Simulation summary

formula & symmetry & functional & average volume per atom [Å³ per atom] \\
\hline
ZnPb₂SnTe₄ & No. 10 & optPBE-vdW & 32.4 \\
ZrCuAg₂ & No. 139 & SevenNet-l3i5 (machine-learned potential) & 17.7 \\